At the PET-OMat-S (machine-learned potential) level, the (11-20) surface of NiCu (space group P-6m2) (7.4 Å film) shows a γ_surf of 2.10 J/m^2.
According to PBEsol, layered NbLiO2(11-20) (t_film = 7.2 Å) has a γ_surf of 2.44 J/m^2.
At the PBEsol level, Ni2Fe3(110) (space group C2/m) (t_film = 11.2 Å) shows a γ_surf of 2.58 J/m^2.
At the WC level, the (001) surface of WMo2 (space group Fmmm) (13.3 Å film) (remark: doubtful: it includes the strain energy of another functional's geometry) shows a γ_surf of 3.10 J/m^2.
At the r2SCAN+D3(BJ) level, the (100) surface of Ga4AlAs5 (space group Imm2) (4.0 Å film) (remark: doubtful: it includes the strain energy of another functional's geometry) shows a γ_surf of 0.73 J/m^2.
According to PBE, the (11-20) surface of Nb4C3 (space group R3m) (7.8 Å film) (remark: doubtful: it includes the strain energy of another functional's geometry) has a γ_surf of 3.10 J/m^2.
At the PET-MAD-S 1.6 (machine-learned potential) level, Mo3WN2(010) (space group Imm2) (t_film = 8.5 Å) shows a γ_surf of 2.19 J/m^2.
According to SevenNet-l3i5 (machine-learned potential), B2 AlNi(110) (space group Pm-3m) (t_film = 8.2 Å) has a γ_surf of 1.48 J/m^2.
According to r2SCAN, AlScN2(11-20) (space group P3m1) (t_film = 10.0 Å) has a γ_surf of 1.51 J/m^2.
According to PET-OMat-S (machine-learned potential), VTa2C3(001) (space group Immm) (t_film = 9.2 Å) has a γ_surf of 2.95 J/m^2.
At the PET-OMat-S (machine-learned potential) level, Al2NiRu(110) (space group P4/mmm) (t_film = 6.4 Å) shows a γ_surf of 1.89 J/m^2.
According to MACE-MPA-0 (machine-learned potential), the (10-10) face of merenskyite (PdTe2) (t_film = 7.0 Å) has a γ_surf of 0.24 J/m^2.